optB88-vdW//rev-vdW-DF2 predicts that CH3CH2OH(ads) → CH3CHOH(ads) + H(ads) on Ir(111) with 1.9 nm⁻² of preadsorbed hexafluoroacetylacetonate (1.61 nm² cell, hfac: hexafluoroacetylacetonate) (remark: not checked against measurements) has a reaction energy (each species adsorbed separately) of 0.19 eV. r2SCAN+rVV10 predicts that a surface Ti atom (bonded to 5 N and H, and to Si of the adsorbate; 0.1 Å below the adsorbate-free surface's top heavy atom) beside the adsorbed product of the step SiH3(NiPr2) → SiH3* + NiPr2* on clean TiN(100) surface (adsorbed at an areal density of 0.86/nm²) (remark: the product may have lower forms) has a shortest bond length Ti-N of 2.07 Å, a longest bond length Ti-N of 2.13 Å, a bond length Ti-H of 2.07 Å and a bond length Ti-Si (to the adsorbate) of 3.03 Å. r2SCAN predicts that interstitial S in Ni2Si (Pnma, No. 62) (alternative low site, S in a 4 Ni + 2 Si environment, host Si displaced, 1.04 Å from the nearest perfect-lattice Si site) has a Bader charge of S of -1.05 e and a Bader volume of S of 13.6 Å³. rev-vdW-DF2 predicts that Ru(EtCp)(dmpd) adsorbed on Ru(10-15) precovered with 5.9 O per nm² (1.69 nm² cell, dmpd: 2,4-dimethylpentadienyl) (remark: the layer rearranges into a higher form than its reference, and a lower one may exist; the search may have missed a lower arrangement of the layer) has a shortest bond from adsorbate Ru to surface Ru of 2.48 Å, a shortest bond from adsorbate C to surface Ru of 2.12 Å, a longest C-C bond length within the adsorbate of 1.54 Å, a longest Ru-C bond length within the adsorbate of 2.41 Å, a Ru-H bond length within the adsorbate of 1.91 Å and a C-H bond length within the adsorbate of 1.15 Å. RPBE//r2SCAN+rVV10 gives the reaction PH2C(CH3)3(g) → PH2* + C(CH3)3* (dissociative adsorption) at two neighbouring rebonded atoms at a step's foot (bare Si and bare Si) on H-covered Si(001)-(2×1) with rebonded SB step edges, apart from the reacting sites (surface cell area 4.73 nm²) (remark: not checked against measurements) an adsorption energy before reaction (negative if bound) of -0.76 eV and a reaction energy (from the separated reactants to the product) of -1.78 eV. r2SCAN gives interstitial H near the interface of SiO2 on Ge(001) (0.4 Å into the amorphous SiO2 from interface 2, bonded to 1 O at charge +1, bonded to 1 O at charge -1, Fermi level at the VBM of Ge, against H2 molecules) (remark: one site in one model; not checked against measurements) a formation energy (charge +1) of 0.21 eV. PBEsol on HSE06 geometries gives the La-La pair (La_Al–La_Al) in α-Al2O3 (R-3c, No. 167) (charge -1, spin 1/2, about C1 symmetry, nucleus: O with 3 Al at 1.79 to 1.98 Å and 1 La at 2.20 Å, 2.2 Å from the atom with the most spin) an isotropic ¹⁷O hyperfine coupling a of -45.4 MHz, an axial ¹⁷O hyperfine coupling b (A∥ = a + 2b) of -3.71 MHz, a quadrupole coupling eQVzz/h of ¹⁷O of 3.77 MHz and a net spin on the atom (in its Voronoi cell) of 0.066 electrons. HSE06 on r2SCAN geometries gives an O atom (bonded to 2 In and 1 Ga at 1.88 to 2.15 Å) in a-InGaO (In:Ga = 1:1) (no defects, quench #6) (remark: such values missed their lab check; a learned potential made the glass) a quadrupole coupling C_Q of ¹⁷O of 4.74 MHz. HSE06 gives interstitial Pd in CaF2 (Fm-3m) a distance from the Pd atom to its nearest neighbour, F (charge +3) of 2.16 Å, a distance from the Pd atom to its nearest neighbour, F (charge +2) of 2.18 Å, a distance from the Pd atom to its nearest neighbour, F (charge +1) of 2.20 Å and a distance from the Pd atom to its nearest neighbour, Ca (charge -2) of 2.52 Å. HSE06 predicts that an ordinary Si-Si bond with an additional nitrogen atom close to the interface between SiO2 and Si0.75Ge0.25(001) coherently strained to Si (d_int = 1.6 Å (in Si0.75Ge0.25, from interface #1)) (remark: one site in one model; the defect moves or rebonds away from this site; its rebonding leaves an atom further out short of a bond; this method missed its lab check) has a transition level above valence band of Si0.75Ge0.25 (+1/-1) of 0.72 eV. HSE06 gives the P_Se defect in freestanding single-layer 2H-WSe2 at +4% biaxial strain (remark: such values missed their lab check) a transition level above valence band (+1/0) of -0.22 eV, a transition level below conduction band (+1/0) of 1.70 eV, a transition level relative to the vacuum level (+1/0) of -5.81 eV, a transition level above valence band (0/-1) of 0.74 eV, a transition level below conduction band (0/-1) of 0.75 eV and a transition level relative to the vacuum level (0/-1) of -4.86 eV. RPBE//rev-vdW-DF2 gives the reaction Rh(MeCp)(chd)* + O* → Rh(cyclo[C(CH2)CHCHCHCH])(chd)* + OH* on Rh(211) precovered with 7.9 O per nm² (1.78 nm² cell, chd: 1,3-cyclohexadiene) (remark: the layer rearranges into a higher form than its reference, and a lower one may exist; an adsorbate's ring lies on the surface, and has nearly left its metal) an activation barrier from the separately adsorbed reactants of 0.91 eV. PBE0-D3(BJ) on r2SCAN+rVV10 geometries predicts that one CH4 molecule in amorphous TiSi2O6 (at one cell's bottleneck, in a ring of 2 Ti, 5 Si and 7 O atoms, centred 1.8 Å from the nearest atom of the undisturbed glass, closest contact H to O 1.99 Å) (remark: not checked against measurements; a learned potential made the glass; bonds of the glass change; a lower path may be missing) has a barrier to permeation (highest point of the easiest path through the glass, relative to the free gas) of 1.63 eV and a barrier to diffusion (highest point of the easiest path through the glass, relative to the lowest site) of 1.96 eV. PBEsol ΔSCF on r2SCAN+rVV10 geometries gives an I atom (in HIOSb; bonded to Sb; accepting an H bond from O) of the adsorbed product of the step O-SbI2* + H2O → O-SbI(OH)* + HI (earlier: SbI3 binds at O-H and loses I as HI) on α-cristobalite SiO2(101) with 4.9 single silanols per nm² (coverage 0.61 per nm²) (remark: not checked against measurements; the product may have lower forms; less sure, as electrons probably drifted into a level that the hole pulls down) a core-level I 3d5/2 binding-energy shift (relative to I bonded to Sb in gaseous SbI3) of -0.01 eV. HSE06 on r2SCAN geometries gives an O atom (bonded to 2 In and 2 Zn; 2.81 Å from the defect) at interstitial H (charge +1; as a hydroxyl; nearest metals Ga at 2.4 Å, Zn at 2.4 Å, Zn at 2.7 Å, In at 3.0 Å and In at 3.2 Å) in amorphous InGaZnO_x (In/Ga/Zn molar ratio 3/1/1) (remark: such values missed their lab check; a learned potential made the glass) a quadrupole coupling C_Q of ¹⁷O of 2.13 MHz. ωB97M-V/SMD//B3LYP-D4 predicts that the first transition state in the aqueous oxidation of the Si-Si bond of Si(OH)-Si at a corner of a ten-atom cage cut from silicon and capped with H, as on a (111) face (a cluster model of silicon) by H2SO5 (3 further explicit waters, etchant at 1 mol/L, its parts already together, multistep oxidation; at this point: Si-O forms and 2 H transfers) has a Si-Si Wiberg bond order (bond to the leaving group) of 0.93, an intrinsic atomic orbital charge on the central Si of 0.60 e, an intrinsic atomic orbital charge on the leaving Si of 0.20 e and a Si-O Wiberg bond order (forming bond) of 0.26. r2SCAN on r2SCAN+rVV10 geometries predicts that a C atom (in C5HF6O2; bonded to H and 2 C) of reacted hexafluoroacetylacetone (enol) (split into C5HF6O2 (on Hf and O) and H (on O)) on clean monoclinic HfO2(001) slab (adsorbed at an areal density of 0.95/nm²) (remark: the surface is metastable, as it has a lower form; other products may be lower) has a Bader charge of C (ground state) of 0.14 e, a Bader charge of C (with the core hole, counting its charge) of -1.16 e and an adsorbate's gain of Bader electrons with the core hole (which overstates the charge transfer) of 0.24. LAK on r2SCAN geometries gives an O atom (bonded to 2 In and 1 Ga; 3.94 Å from the defect) at interstitial H (charge -1; as a hydroxyl; nearest metals Ga at 2.3 Å, Ga at 2.5 Å, In at 2.6 Å, In at 3.1 Å and In at 3.2 Å) in amorphous InGaZnO_x (In/Ga/Zn molar ratio 3/2/1) (remark: such values missed their lab check; a learned potential made the glass; metals trap two of the electrons, and in HSE06 such forms are almost never as stable as charge +1; includes a lasting rearrangement of the glass) a quadrupole coupling C_Q of ¹⁷O of 5.37 MHz. r2SCAN gives a Zn atom (bonded to 4 O; 3.84 Å from the defect) at an O vacancy holding one H (charge -1; as H on metal; the missing O was bonded to 2 Ga and 1 Zn; nearest metals Ga at 1.4 Å, Ga at 2.0 Å, Zn at 2.0 Å, Ga at 3.3 Å and Ga at 3.5 Å) in a-GaZnO (Ga:Zn = 1:1) (remark: not checked against measurements; a learned potential made the glass; metals trap two of the electrons; includes a lasting rearrangement of the glass; without the cell's charged background, about 0.2 eV higher per unit of positive charge; with the core hole its sign may differ) an initial-state Zn 1s binding-energy shift (relative to its element's mean in the defect-free film) of 0.03 eV and an initial-state Zn 1s binding-energy shift (relative to the same atom without the defect) of 0.14 eV. r2SCAN gives a Ga atom (neighbours O at 1.88, 1.88, 2.04 and 2.05 Å; H at 1.55 Å; nearest metal Ga at 2.89 Å; 1.55 Å from the defect) at an O vacancy holding one H (charge -1; as H on metal; the missing O was bonded to 3 Ga; nearest metals Ga at 1.5 Å, Ga at 1.8 Å, Ga at 2.2 Å, Ga at 3.3 Å and Ga at 3.4 Å) in amorphous Ga2O3 (remark: such values missed their lab check; a learned potential made the glass; metals trap two of the electrons) a quadrupole coupling C_Q of ⁷¹Ga of -22.8 MHz and a field-gradient asymmetry η of 0.71. HSE06 on r2SCAN+rVV10 geometries predicts that Mg/Sn co-substituted wurtzite GaN with cation-site fractions of 12.5% Mg and 12.5% Sn (cell and ions relaxed to zero stress, single Ga36Mg6Sn6N48 SQS cell) (remark: this method missed its lab check) has a theoretical band gap (counting any defect levels) of 2.1 eV. LAK ΔSCF on r2SCAN geometries gives a Zn atom (neighbours O at 1.83, 1.86 and 1.97 Å; nearest metal Zn at 2.91 Å; 2.24 Å from the defect) at an O vacancy (charge +2; the missing O was bonded to 1 In and 3 Zn; nearest metals Zn at 2.2 Å, Zn at 2.4 Å, Zn at 2.4 Å, In at 2.6 Å and Zn at 3.1 Å) in a-InZnO (In:Zn = 1:3) (remark: not checked against measurements; a learned potential made the glass; without the cell's charged background, about 0.2 eV higher per unit of positive charge) a core-level Zn 2p binding-energy shift (relative to its element's mean in the defect-free film) of 0.65 eV. r2SCAN+rVV10//rev-vdW-DF2 gives the reaction H2* → 2 H* on Si-terminated PtSi(011) (axes b < a < c) precovered with 12.7 Pt per nm² (1.58 nm² surface supercell) (remark: the same calculation in rev-vdW-DF2 missed its lab check on clean surfaces' barriers; the layer has a lower arrangement that the search missed; the surface itself rearranges; counts from the reactant's rearranged layer; the layer is metastable) an energy of the transition state relative to the gas-phase reactant of -0.32 eV. harmonic transition-state theory on optB88-vdW//rev-vdW-DF2 predicts that the reaction Mo(CH3C(CH2)(CH3)N)((CH3)3CN)* → Mo((CH3)3CN)* + CH3C(CH2)(CH3)N* on Si-terminated Mo5Si3(110) (remark: the same calculation in rev-vdW-DF2 missed its lab check on barriers) has a log10 of the forward rate constant in s⁻¹ (200 °C) of 1.4, a log10 of the forward rate constant in s⁻¹ (300 °C) of 3.5, a log10 of the forward rate constant in s⁻¹ (400 °C) of 4.9 and a log10 of the backward rate constant in s⁻¹ (300 °C, per site at unit coverages) of 7.1. PBE0-D3(BJ)/SMD//B3LYP-D4 predicts that the aqueous cleavage of the Si-N bond of Si(OPO(OH)2)(OH)2-NHSiH3 (a cluster model of nitride in phosphoric acid) by OH⁻ with N(CH3)4⁺ (3 further explicit waters, etchant at 1 mol/L, its parts already together, associative path) (remark: this method missed its lab check) has a Gibbs energy of the reactant complex relative to the separated reactants (25 °C) of -100.7 kJ/mol, a Gibbs energy of the first transition state relative to the separated reactants (Si-O forms and H transfer, 25 °C) of -35.6 kJ/mol, a Gibbs energy of the intermediate relative to the separated reactants (adduct, 25 °C) of -98.9 kJ/mol, a Gibbs energy of the second transition state relative to the separated reactants (Si-N breaks, 25 °C) of -88.5 kJ/mol and a Gibbs energy of the product complex relative to the separated reactants (25 °C) of -135.4 kJ/mol. HSE06 gives interstitial H in amorphous In-Al-Zn oxide (In:Al:Zn = 3:1:2) (154-atom sample no. 4, Fermi level at the conduction band minimum, against ½H2) (remark: a learned potential made the glass; not checked against measurements; includes a lasting rearrangement of the glass) a formation energy at the most stable site (charge -1, as a hydroxyl beside two trapped electrons) of -0.04 eV. r2SCAN+rVV10 predicts that Pd(111) + 5.1 Cl/nm² (adsorbed on the bare surface) (surface unit cell of 0.79 nm²) (remark: its electronic state is in doubt; r2SCAN+rVV10's magnetism here may be an artefact) has a mean Bader charge (added Cl bonded to 3 Pd, in an fcc hollow) of -0.40 e and a mean Cl-Pd bond length (added Cl bonded to 3 Pd, in an fcc hollow) of 2.455 Å. RPBE on rescaled PBEsol geometries predicts that the Cl adatom on the (110) surface of NiAl (Pm-3m, No. 221) (on unreconstructed stepped (5 4 -1) with 10.5 Å terraces and step edges parallel to [1-11], one Cl every 9.9 Å along the step direction) (remark: the same calculation in r2SCAN+rVV10 missed its lab check) has a binding energy to the step (from its best terrace site to its best step site, positive if it gathers at steps) of 0.73 eV, a change in the step energy per length (on moving the Cl from the terrace to the step) of -72 meV/Å, a log10 of the ratio of its best step site's occupancy to its best terrace site's (dilute Boltzmann estimate at 25 °C) of 12.4, a log10 of the ratio of its best step site's occupancy to its best terrace site's (dilute Boltzmann estimate at 200 °C) of 7.8 and a log10 of the ratio of its best step site's occupancy to its best terrace site's (dilute Boltzmann estimate at 400 °C) of 5.5. r2SCAN+rVV10 with HSE06 band edges gives Al-site Hf in ordered Ga0.5Al0.5Sb (P-4m2, No. 115) (ordered alloy, at the chemical-potential limit that minimizes the defect formation energy, μ_Hf = -1.19 eV and μ_Al = -0.26 eV referenced to the elements) (remark: not checked against measurements) a formation energy with Fermi level at valence band top (charge +1) of 1.76 eV, a formation energy with Fermi level at valence band top (charge 0) of 2.59 eV, a formation energy with Fermi level at valence band top (charge -2) of 5.74 eV and a formation energy with Fermi level in mid gap of 2.31 eV. HSE06//r2SCAN+rVV10 gives H-saturated Ge(110) (one H bonded to each top Ge atom) after 1.5 HCl per nm² have been adsorbed (surface unit cell of 1.36 nm²) (remark: a rebuilt layer, which a real surface needn't reach; r2SCAN+rVV10 missed its lab check on level shifts) a shift of the vacuum level from the unmodified surface (against the potential deep in the slab) of 0.46 eV. DD-r2SCAN gives P on N's site next to a vacancy of N in wurtzite GaN (P63mc) (net spin 1 μB at charge 0 and 0 μB at charge -1) (remark: such values missed their lab check) an emission width at 0 K (hole capture at charge -1) of 0.40 eV. optB86b-vdW on r2SCAN geometries predicts that Re migration by the interstitial mechanism in IrSi (Pnma) (axes b < a < c) (remark: not checked against measurements) has a migration barrier (along [010]) of 2.19 eV, a migration barrier (in all three dimensions) of 2.47 eV and a solution energy at the highest saddle (against bulk Re) of 4.96 eV.